First-principles data

| Compound | Space group | System | Method | Result |
|---|---|---|---|---|
| ScHS | No. 187 | - | r²SCAN+rVV10 | average volume per atom 12.3 A^3/atom |
| In2Ti2O7 (indium titanium oxide) | No. 12 | - | HSE06 | calculated direct band gap 4.86 eV; calculated band gap with SOC 4.86 eV |
| NaLiGaGe (sodium lithium gallium germanide) | No. 164 | - | r2SCAN | magnetization M 0.00 μB per atom |
| Nb4Si3 (niobium silicide) | No. 140 | - | r2SCAN | ΔH_f -0.66 eV per atom |
| Cr2V3N3 (chromium vanadium nitride) | No. 139 | nonmagnetic calculation | r2SCAN | density 6.61 g/cm^3; cohesive energy per atom 5.27 eV per atom; N(E_F) 0.71 per eV per atom |
| CuFeAsI | No. 8 | - | r²SCAN+rVV10 | largest local moment 3.13 Bohr magnetons; magnetization 0.00 T |
| MnTi2O6 | P42/mnm | - | harmonic phonons (r²SCAN, with PBEsol+U's Born charges) | r2SCAN wavenumber of the lowest Γ-point optical phonon (negative when imaginary) 46 cm-1; highest Γ-point phonon frequency without LO-TO splitting (r2SCAN) 806 cm-1; lowest cell-doubling phonon frequency (r2SCAN, negative if imaginary) 36 cm-1; most negative vibrational frequency with the r2SCAN meta-GGA (0 if all frequencies are real) 0 cm-1; highest phonon frequency calculated with r2SCAN 806 cm-1; average phonon frequency (r2SCAN) 396 cm-1 |
| BaCaPtAs2 | Pnma | - | r2SCAN | ΔH_f -1.21 eV per atom |
| Co2Sm2Si2B | No. 12 | - | r2SCAN | ΔH_f -0.66 eV per atom |
| ScRu3Ge (scandium ruthenium germanide) | No. 11 | - | r2SCAN | average volume per atom 15.2 A^3/atom |
| intermetallic Fe3Ru4Ga | No. 229 | - | r2SCAN | magnetization M 0.00 μB per atom |
| YFeSc2O6 (yttrium iron scandium oxide) | No. 7 | - | r²SCAN+U | largest local moment 3.96 Bohr magnetons; magnetization 0.00 T; energy gain of the FM state over the most stable alternative spin configuration -162 meV per magnetic atom |